According to r2SCAN+rVV10, the ligand transfer F* + SiCl3(CH3) → Cl* + SiFCl2(CH3), which hands Cl to a top Zr atom (originally bonded to 6 F) on β-ZrF$_{4}$(100) surface (1.54 nm² surface cell) has a product-state length of the new Cl-Zr bond of 2.32 Å.